Calculated properties

With r²SCAN, we obtain for the (101) surface of CaZn2Ge2 (space group I4/mmm) (ending in half a plane of Ca over Zn) an outer atoms move out from slab middle (Ca) of -0.38 Å.